| Compound | System | Functional | Remark | Initial-state In 1s core-level shift (CLS) from the mean In binding energy in the defect-free film [eV] | Initial-state In 1s core-level binding energy shift relative to the same atom in the defect-free structure [eV] |
|---|---|---|---|---|---|
| amorphous InGaZnO$_{4}$ generated with a cooling rate of 270 K/ps | In atom (with a share of the trapped electrons; neighbours O at 2.15, 2.16, 2.27, 2.34 and 2.37 Å; nearest metal Ga at 2.60 Å; 2.34 Å from the defect) at an O vacancy holding one H (charge -1; as H on metal; the missing O was bonded to 1 In, 1 Ga and 2 Zn; nearest metals Ga at 1.9 Å, Zn at 2.1 Å, In at 2.3 Å, Ga at 2.4 Å and Zn at 2.5 Å) | DFT (r2SCAN) | not checked against measurements; a learned potential made the glass; metals trap two of the electrons, and in HSE06 such forms are almost never as stable as charge +1; without the cell's charged background, about 0.2 eV higher per unit of positive charge; with the core hole its sign may differ | -0.29 | -0.23 |